Q: What does SevenNet-0 (machine-learned potential) give for Heusler VRu2Si (remark: not the ground state)?
A: The lowest optical phonon at the zone centre (negative if imaginary) is 57.19 cm⁻¹.

Task: estimate the DFT-PBEsol result for Ge5Si in I-4m2 (+0.8% biaxial strain in the (001) plane).
Answer: volume 22.5 Å³ per atom